compound, case, functional, remark, ΔγGB (specific resistance change from the clean GB) [fΩ m²], RA [fΩ m²], 1 − T̄ (T̄ = mean electron transmission probability) [%], Landauer conductance per unit area [×10¹⁵ S/m²]
O at the Σ5 (310)[001] symmetric tilt grain boundary in bcc W, "interstitial, 1.26 solute atoms per nm²", PBEsol + SOC + Landauer transport, the same calculation in r2SCAN missed its lab check on pure metals' clean boundaries; may not be converged, 0.22, 1.46, 54.0, 0.3707